| Crystal | Space group | Method | Remark | Result |
|---|---|---|---|---|
| rhombohedral ordered Mg0.5Cd0.5O | R-3m | r2SCAN meta-GGA | - | one-dimensional root-mean-square displacement of oxygen at 0 K 5.5 pm; one-dimensional root-mean-square displacement of oxygen at 300 K 7.5 pm; one-dimensional root-mean-square displacement of magnesium at 0 K 5.0 pm; one-dimensional root-mean-square displacement of magnesium at 300 K 7.3 pm; one-dimensional root-mean-square displacement of cadmium at 0 K 3.5 pm; one-dimensional root-mean-square displacement of cadmium at 300 K 7.0 pm |
| tetragonal AgMg2InTe4 | I-42m | r2SCAN meta-GGA | - | one-dimensional root-mean-square displacement of magnesium at 0 K 6.4 pm; one-dimensional root-mean-square displacement of magnesium at 300 K 14.3 pm; one-dimensional root-mean-square displacement of silver at 0 K 5.4 pm; one-dimensional root-mean-square displacement of silver at 300 K 17.7 pm; one-dimensional root-mean-square displacement of indium at 0 K 4.4 pm; one-dimensional root-mean-square displacement of indium at 300 K 13.1 pm |
| monoclinic ordered In0.75Ga0.25N | Cm | r2SCAN meta-GGA | - | one-dimensional root-mean-square displacement of nitrogen at 0 K 5.2 pm; one-dimensional root-mean-square displacement of nitrogen at 300 K 7.3 pm; one-dimensional root-mean-square displacement of gallium at 0 K 3.7 pm; one-dimensional root-mean-square displacement of gallium at 300 K 6.7 pm; one-dimensional root-mean-square displacement of indium at 0 K 3.4 pm; one-dimensional root-mean-square displacement of indium at 300 K 7.0 pm |
| SrZrN2 | R-3m | r2SCAN meta-GGA | - | one-dimensional root-mean-square displacement of nitrogen at 0 K 5.7 pm; one-dimensional root-mean-square displacement of nitrogen at 300 K 7.5 pm; one-dimensional root-mean-square displacement of strontium at 0 K 3.7 pm; one-dimensional root-mean-square displacement of strontium at 300 K 7.1 pm; one-dimensional root-mean-square displacement of zirconium at 0 K 3.7 pm; one-dimensional root-mean-square displacement of zirconium at 300 K 7.6 pm |
| trigonal Te | P3121 | r2SCAN meta-GGA | - | one-dimensional root-mean-square displacement of tellurium at 0 K 4.4 pm; one-dimensional root-mean-square displacement of tellurium at 300 K 12.6 pm |
| hexagonal PrCl2F | P63/mmc | r2SCAN meta-GGA | - | one-dimensional root-mean-square displacement of fluorine at 0 K 6.3 pm; one-dimensional root-mean-square displacement of fluorine at 300 K 13.1 pm; one-dimensional root-mean-square displacement of chlorine at 0 K 5.9 pm; one-dimensional root-mean-square displacement of chlorine at 300 K 13.0 pm; one-dimensional root-mean-square displacement of praseodymium at 0 K 3.7 pm; one-dimensional root-mean-square displacement of praseodymium at 300 K 10.5 pm |
| orthorhombic calcium scandate | Pnma | r2SCAN meta-GGA | - | one-dimensional root-mean-square displacement of oxygen at 0 K 5.4 pm; one-dimensional root-mean-square displacement of oxygen at 300 K 7.2 pm; one-dimensional root-mean-square displacement of calcium at 0 K 4.6 pm; one-dimensional root-mean-square displacement of calcium at 300 K 7.5 pm; one-dimensional root-mean-square displacement of scandium at 0 K 3.9 pm; one-dimensional root-mean-square displacement of scandium at 300 K 6.2 pm |
| ZrTiO4 | P2/c | r2SCAN meta-GGA | - | one-dimensional root-mean-square displacement of oxygen at 0 K 5.3 pm; one-dimensional root-mean-square displacement of oxygen at 300 K 7.1 pm; one-dimensional root-mean-square displacement of titanium at 0 K 3.7 pm; one-dimensional root-mean-square displacement of titanium at 300 K 5.7 pm; one-dimensional root-mean-square displacement of zirconium at 0 K 3.3 pm; one-dimensional root-mean-square displacement of zirconium at 300 K 5.8 pm |
| triclinic ordered Hf0.75Zr0.25O2 | P-1 | r2SCAN meta-GGA | - | one-dimensional root-mean-square displacement of oxygen at 0 K 5.2 pm; one-dimensional root-mean-square displacement of oxygen at 300 K 7.0 pm; one-dimensional root-mean-square displacement of zirconium at 0 K 3.0 pm; one-dimensional root-mean-square displacement of zirconium at 300 K 5.2 pm; one-dimensional root-mean-square displacement of hafnium at 0 K 2.6 pm; one-dimensional root-mean-square displacement of hafnium at 300 K 5.1 pm |
| La2ZnPtO6 | P21/c | r2SCAN meta-GGA | - | one-dimensional root-mean-square displacement of platinum at 0 K 2.5 pm; one-dimensional root-mean-square displacement of platinum at 300 K 5.5 pm |
| tetragonal AgZn2AlTe4 | I-42m | r2SCAN meta-GGA | - | one-dimensional root-mean-square displacement of aluminum at 0 K 5.4 pm; one-dimensional root-mean-square displacement of aluminum at 300 K 11.0 pm; one-dimensional root-mean-square displacement of zinc at 0 K 5.1 pm; one-dimensional root-mean-square displacement of zinc at 300 K 12.8 pm; one-dimensional root-mean-square displacement of silver at 0 K 5.0 pm; one-dimensional root-mean-square displacement of silver at 300 K 15.1 pm |
| tetragonal Hf2TiO6 | P42/mnm | r2SCAN meta-GGA | - | one-dimensional root-mean-square displacement of oxygen at 0 K 5.4 pm; one-dimensional root-mean-square displacement of oxygen at 300 K 7.2 pm; one-dimensional root-mean-square displacement of titanium at 0 K 3.9 pm; one-dimensional root-mean-square displacement of titanium at 300 K 6.6 pm; one-dimensional root-mean-square displacement of hafnium at 0 K 2.9 pm; one-dimensional root-mean-square displacement of hafnium at 300 K 6.1 pm |
| tetragonal rubidium tetracyanoborate | I41/a | r2SCAN meta-GGA | The slope is steeper than 3 meV/K, far beyond any that we have tested, so it's doubtful | one-dimensional root-mean-square displacement of rubidium at 0 K 5.9 pm; one-dimensional root-mean-square displacement of rubidium at 300 K 17.6 pm |
| 2H delafossite copper gallium oxide | - | r2SCAN meta-GGA | - | one-dimensional root-mean-square displacement of oxygen at 0 K 4.9 pm; one-dimensional root-mean-square displacement of oxygen at 300 K 6.9 pm; one-dimensional root-mean-square displacement of copper at 0 K 4.7 pm; one-dimensional root-mean-square displacement of copper at 300 K 10.0 pm; one-dimensional root-mean-square displacement of gallium at 0 K 3.5 pm; one-dimensional root-mean-square displacement of gallium at 300 K 6.3 pm |
| triclinic InPSe3S | P1 | r2SCAN meta-GGA | - | one-dimensional root-mean-square displacement of phosphorus at 0 K 4.8 pm; one-dimensional root-mean-square displacement of phosphorus at 300 K 11.0 pm; one-dimensional root-mean-square displacement of sulfur at 0 K 5.8 pm; one-dimensional root-mean-square displacement of sulfur at 300 K 13.1 pm; one-dimensional root-mean-square displacement of selenium at 0 K 4.9 pm; one-dimensional root-mean-square displacement of selenium at 300 K 13.1 pm |
| zinc-blende CdSe | F-43m | r2SCAN meta-GGA | - | one-dimensional root-mean-square displacement of selenium at 0 K 4.7 pm; one-dimensional root-mean-square displacement of selenium at 300 K 14.8 pm; one-dimensional root-mean-square displacement of cadmium at 0 K 4.9 pm; one-dimensional root-mean-square displacement of cadmium at 300 K 16.4 pm |
| tetragonal praseodymium orthovanadate | I41/amd | r2SCAN meta-GGA | - | one-dimensional root-mean-square displacement of oxygen at 0 K 6.2 pm; one-dimensional root-mean-square displacement of oxygen at 300 K 10.2 pm; one-dimensional root-mean-square displacement of vanadium at 0 K 3.8 pm; one-dimensional root-mean-square displacement of vanadium at 300 K 7.3 pm; one-dimensional root-mean-square displacement of praseodymium at 0 K 3.2 pm; one-dimensional root-mean-square displacement of praseodymium at 300 K 7.2 pm |
| orthorhombic ordered Mg0.25Zn0.75O | Pmn21 | r2SCAN meta-GGA | - | one-dimensional root-mean-square displacement of oxygen at 0 K 5.4 pm; one-dimensional root-mean-square displacement of oxygen at 300 K 8.0 pm; one-dimensional root-mean-square displacement of magnesium at 0 K 5.0 pm; one-dimensional root-mean-square displacement of magnesium at 300 K 8.0 pm; one-dimensional root-mean-square displacement of zinc at 0 K 4.2 pm; one-dimensional root-mean-square displacement of zinc at 300 K 8.2 pm |
| rhombohedral zinc hexafluorotitanate | R-3 | r2SCAN meta-GGA | - | one-dimensional root-mean-square displacement of fluorine at 0 K 6.5 pm; one-dimensional root-mean-square displacement of fluorine at 300 K 11.8 pm; one-dimensional root-mean-square displacement of titanium at 0 K 4.0 pm; one-dimensional root-mean-square displacement of titanium at 300 K 8.3 pm; one-dimensional root-mean-square displacement of zinc at 0 K 4.3 pm; one-dimensional root-mean-square displacement of zinc at 300 K 9.2 pm |
| orthorhombic SrAl2Se4 | Cccm | r2SCAN meta-GGA | - | one-dimensional root-mean-square displacement of aluminum at 0 K 5.2 pm; one-dimensional root-mean-square displacement of aluminum at 300 K 10.2 pm; one-dimensional root-mean-square displacement of selenium at 0 K 4.5 pm; one-dimensional root-mean-square displacement of selenium at 300 K 10.5 pm; one-dimensional root-mean-square displacement of strontium at 0 K 4.8 pm; one-dimensional root-mean-square displacement of strontium at 300 K 12.0 pm |
| tetragonal MgHgSi2P4 | I-4 | r2SCAN meta-GGA | - | one-dimensional root-mean-square displacement of magnesium at 0 K 6.0 pm; one-dimensional root-mean-square displacement of magnesium at 300 K 10.6 pm; one-dimensional root-mean-square displacement of silicon at 0 K 4.8 pm; one-dimensional root-mean-square displacement of silicon at 300 K 8.1 pm; one-dimensional root-mean-square displacement of phosphorus at 0 K 4.9 pm; one-dimensional root-mean-square displacement of phosphorus at 300 K 8.6 pm |
| hexagonal ordered W0.75Mo0.25S2 | P-6m2 | r2SCAN meta-GGA | - | one-dimensional root-mean-square displacement of sulfur at 0 K 4.3 pm; one-dimensional root-mean-square displacement of sulfur at 300 K 7.2 pm; one-dimensional root-mean-square displacement of molybdenum at 0 K 3.1 pm; one-dimensional root-mean-square displacement of molybdenum at 300 K 6.3 pm; one-dimensional root-mean-square displacement of tungsten at 0 K 2.7 pm; one-dimensional root-mean-square displacement of tungsten at 300 K 6.1 pm |
| orthorhombic Mg3WN4 | Pmn21 | r2SCAN meta-GGA | - | one-dimensional root-mean-square displacement of nitrogen at 0 K 5.2 pm; one-dimensional root-mean-square displacement of nitrogen at 300 K 7.2 pm; one-dimensional root-mean-square displacement of magnesium at 0 K 5.0 pm; one-dimensional root-mean-square displacement of magnesium at 300 K 7.5 pm; one-dimensional root-mean-square displacement of tungsten at 0 K 2.6 pm; one-dimensional root-mean-square displacement of tungsten at 300 K 5.4 pm |
| Cd2TeSe | P-4m2 | r2SCAN meta-GGA | - | one-dimensional root-mean-square displacement of selenium at 0 K 4.6 pm; one-dimensional root-mean-square displacement of selenium at 300 K 12.8 pm; one-dimensional root-mean-square displacement of cadmium at 0 K 4.8 pm; one-dimensional root-mean-square displacement of cadmium at 300 K 14.9 pm; one-dimensional root-mean-square displacement of tellurium at 0 K 4.2 pm; one-dimensional root-mean-square displacement of tellurium at 300 K 12.9 pm |
| YInO3 | P63cm | r2SCAN meta-GGA | - | one-dimensional root-mean-square displacement of oxygen at 0 K 5.5 pm; one-dimensional root-mean-square displacement of oxygen at 300 K 7.6 pm; one-dimensional root-mean-square displacement of yttrium at 0 K 3.5 pm; one-dimensional root-mean-square displacement of yttrium at 300 K 6.4 pm; one-dimensional root-mean-square displacement of indium at 0 K 3.3 pm; one-dimensional root-mean-square displacement of indium at 300 K 6.5 pm |
| stannite silver zinc tin sulfide | - | r2SCAN meta-GGA | - | one-dimensional root-mean-square displacement of tin at 0 K 4.0 pm; one-dimensional root-mean-square displacement of tin at 300 K 10.5 pm |
| normal spinel magnesium aluminate | - | r2SCAN meta-GGA | - | one-dimensional root-mean-square displacement of oxygen at 0 K 4.9 pm; one-dimensional root-mean-square displacement of oxygen at 300 K 6.2 pm; one-dimensional root-mean-square displacement of magnesium at 0 K 4.6 pm; one-dimensional root-mean-square displacement of magnesium at 300 K 6.2 pm; one-dimensional root-mean-square displacement of aluminum at 0 K 4.2 pm; one-dimensional root-mean-square displacement of aluminum at 300 K 5.7 pm |
| orthorhombic calcium tetraborate | Pmn21 | r2SCAN meta-GGA | - | one-dimensional root-mean-square displacement of boron at 0 K 4.8 pm; one-dimensional root-mean-square displacement of boron at 300 K 5.8 pm; one-dimensional root-mean-square displacement of oxygen at 0 K 4.8 pm; one-dimensional root-mean-square displacement of oxygen at 300 K 6.4 pm; one-dimensional root-mean-square displacement of calcium at 0 K 5.3 pm; one-dimensional root-mean-square displacement of calcium at 300 K 9.3 pm |
| sanbornite (barium disilicate) | - | r2SCAN meta-GGA | - | one-dimensional root-mean-square displacement of oxygen at 0 K 6.1 pm; one-dimensional root-mean-square displacement of oxygen at 300 K 10.7 pm; one-dimensional root-mean-square displacement of silicon at 0 K 4.3 pm; one-dimensional root-mean-square displacement of silicon at 300 K 8.0 pm; one-dimensional root-mean-square displacement of barium at 0 K 3.9 pm; one-dimensional root-mean-square displacement of barium at 300 K 9.9 pm |
| Ga4AsP3 | P-43m | r2SCAN meta-GGA | - | one-dimensional root-mean-square displacement of phosphorus at 0 K 4.6 pm; one-dimensional root-mean-square displacement of phosphorus at 300 K 7.8 pm; one-dimensional root-mean-square displacement of gallium at 0 K 4.2 pm; one-dimensional root-mean-square displacement of gallium at 300 K 8.4 pm; one-dimensional root-mean-square displacement of arsenic at 0 K 3.9 pm; one-dimensional root-mean-square displacement of arsenic at 300 K 7.8 pm |
| tetragonal digallium pentatelluride | I4/m | r2SCAN meta-GGA | - | one-dimensional root-mean-square displacement of gallium at 0 K 4.6 pm; one-dimensional root-mean-square displacement of gallium at 300 K 11.4 pm; one-dimensional root-mean-square displacement of tellurium at 0 K 4.1 pm; one-dimensional root-mean-square displacement of tellurium at 300 K 11.3 pm |
| trigonal ordered Ge0.5Si0.5O2 | P3121 | r2SCAN meta-GGA | - | one-dimensional root-mean-square displacement of oxygen at 0 K 6.0 pm; one-dimensional root-mean-square displacement of oxygen at 300 K 10.3 pm; one-dimensional root-mean-square displacement of silicon at 0 K 4.2 pm; one-dimensional root-mean-square displacement of silicon at 300 K 7.5 pm; one-dimensional root-mean-square displacement of germanium at 0 K 3.7 pm; one-dimensional root-mean-square displacement of germanium at 300 K 7.5 pm |